* SrAg<sub>2</sub>SnS<sub>3</sub>Se (P2, monoclinic): GW (G0W0@r2SCAN) threshold energy for strong absorption (10 per micrometer) 2.906 eV, reflectivity R(λ = 589 nm) 21.55 %, real refractive index (589 nm) 2.732, extinction coefficient at 589 nm 0.019, real refractive index (193 nm) 2.358, extinction coefficient at 193 nm 1.689
* Sr<sub>3</sub>WSe<sub>6</sub> (C2/m, monoclinic): r2SCAN threshold energy for strong absorption (10 per micrometer) 0.641 eV, reflectivity R(λ = 589 nm) 22.26 %, real refractive index (589 nm) 1.687, extinction coefficient at 589 nm 1.208, real refractive index (193 nm) 1.693, extinction coefficient at 193 nm 1.877
* AgGaSO (C2, monoclinic): TASK (remark: doubtful: a label or description may not fit the structure that was computed) threshold energy for strong absorption (10 per micrometer) 3.655 eV, reflectivity R(λ = 589 nm) 16.00 %, real refractive index (589 nm) 2.333, extinction coefficient at 589 nm 0.038, real refractive index (193 nm) 2.238, extinction coefficient at 193 nm 0.993
* MgAsP (C222), +2.25% shear strain between [001] and [010]: r2SCAN threshold energy for strong absorption (10 per micrometer) 2.360 eV, reflectivity R(λ = 589 nm) 33.18 %, real refractive index (589 nm) 3.709, extinction coefficient at 589 nm 0.161, real refractive index (193 nm) 1.588, extinction coefficient at 193 nm 2.541
* SrCuSeF (P4/nmm, tetragonal), (001) biaxial strain, ε = -1.5%: PBEsol threshold energy for strong absorption (10 per micrometer) 2.655 eV, reflectivity R(λ = 589 nm) 24.60 %, real refractive index (589 nm) 2.943, extinction coefficient at 589 nm 0.256, real refractive index (193 nm) 2.704, extinction coefficient at 193 nm 2.082
* LaScAl2O6 (P-3m1), +1% uniaxial strain along [11-20]: PBE0 threshold energy for strong absorption (10 per micrometer) 6.332 eV, reflectivity R(λ = 589 nm) 9.186 %, real refractive index (589 nm) 1.870, extinction coefficient at 589 nm 0.000, real refractive index (193 nm) 2.329, extinction coefficient at 193 nm 0.193
* Pb3CdSe4 (Amm2), at 1 GPa: GW (G0W0@HSE06) threshold energy for strong absorption (10 per micrometer) 1.969 eV, reflectivity R(λ = 589 nm) 45.77 %, real refractive index (589 nm) 5.048, real refractive index (193 nm) 1.165, extinction coefficient at 193 nm 1.954
* Bi<sub>2</sub>SiN<sub>2</sub>O<sub>2</sub> (P-3m1, trigonal), lattice fixed to that of Bi<sub>2</sub>CN<sub>2</sub>O<sub>2</sub>: mTASK threshold energy for strong absorption (10 per micrometer) 2.203 eV, reflectivity R(λ = 589 nm) 24.68 %, real refractive index (589 nm) 2.914, extinction coefficient at 589 nm 0.393, real refractive index (193 nm) 2.451, extinction coefficient at 193 nm 1.087